Computed values

zinc-blende scandium nitride (F$\bar{4}$3m, No. 216) by hybrid DFT (HSE06) → calculated bandgap energy 3.64 eV [measured: ScN (Fm-3m): band gap 0.9 eV]
ZrHfN$_{2}$ (P4/mmm, No. 123), (110) surface, 6.8 Å film by DFT-PBE → calculated bandgap energy 0.00 eV